Formula  Symmetry  Theory  Result
YAgSe2  P3m1  DFT-LDA  elastic tensor component C13 52.78 GPa; elastic tensor component C33 98.32 GPa; elastic tensor component C44 9.09 GPa
AgBr4Cu3  P-43m  GGA-PBEsol  me* 0.11 m0